Formula, Method, Remark, Result
Nb(110) on LiNbO3(11−20) (lithium niobate structure), r2SCAN+rVV10, this method failed its lab check, work of separation 2.30 J/m²; work of adhesion (at most twice the metal's surface energy) 2.30 J/m²; contact angle 94 degrees
layered antiperovskite Na4OI2(001)/tetragonal InGaAs2(100) [zincblende (110)], r2SCAN+rVV10, -, work of separation 0.20 J/m²; shortest distance across 3.47 Å; interface dipole -0.41 eV